First-principles data

At the r²SCAN on HSE06 geometries level, interstitial O in beta-Ga2O3 [C2/m] (charge -1, spin 1/2, about Ci symmetry, nucleus: Ga with 6 O at 1.93 to 2.15 Å, 2.53 Å from the atom with the most spin, mean of 2 alike) (remark: this charge is never the stable one) shows a CQ(⁶⁹Ga) of 19.7 MHz and an integrated spin magnetization in the atom's Voronoi volume of -0.005 electrons.
According to PBEsol on HSE06 geometries, V_Ga in alpha-gallium nitride (charge -1, spin 1, about Cs symmetry, nucleus: Ga with 4 N at 1.87 to 2.01 Å, 4.68 Å from the atom with the most spin) has a CQ(⁶⁹Ga) of -24.7 MHz and an integrated spin magnetization in the atom's Voronoi volume of 0.004 electrons.
At the PBEsol on HSE06 geometries level, a nearest-neighbor Hf_In–V_Zn pair in monoclinic IGZO (InGaZnO4) [P2/m] (Ga and Zn ordered in rows, charge 0, spin 1/2, on the In site with 6 O at a mean 2.19 Å, about C1 symmetry, nucleus: Ga with 5 O at 1.87 to 2.18 Å, 1.89 Å from the atom with the most spin) (remark: this charge is never the stable one) shows a CQ(⁶⁹Ga) of -7.60 MHz and an integrated spin magnetization in the atom's Voronoi volume of -0.006 electrons.